[PBE] Zr3AlC2 in P63/mmc, on the lattice of Ti3AlC2: density of states N(E) averaged over approximately EF ± 0.4 eV = 0.412 states/eV per atom
[PBEsol] CaMg4Y in P-6m2 (remark: doubtful): density of states N(E) averaged over approximately EF ± 0.4 eV = 0.838 states/eV per atom
[PBEsol] NaW3O9 in P6/mmm: density of states N(E) averaged over approximately EF ± 0.4 eV = 0.141 states/eV per atom
[r²SCAN] ZrCo6Ge3Si3 in P-6m2, (0001) in-plane biaxial strain of +2% (remark: doubtful: the average over energy may be far from the value at the Fermi level itself, and can even change the other way): density of states N(E) averaged over approximately EF ± 0.4 eV = 0.549 states/eV per atom